Simulation summary

Q: What does TM give for CrMoPt6 in P-6m2?
A: The volume is 14.8 Å³/atom.

Q: What does PET-OMAD-S (machine-learned potential) give for Y₂ScC in C2/c?
A: The volume is 22.5 Å³/atom.